First-principles data

orthorhombic Zr-Ni-Rh-Pd compound ZrNiRhPd [Pmmm]
functional: r²SCAN
ħω_p: 4.24 eV
vF,rms: 3.88 ×10⁵ m/s
ρλ: 12.9 ×10⁻¹⁶ Ω m²
minimum unscreened plasma frequency: 3.96 eV
maximum plasma frequency: 4.45 eV
product of resistivity and electron mean free path along the most favourable axis: 11.4 ×10⁻¹⁶ Ω m²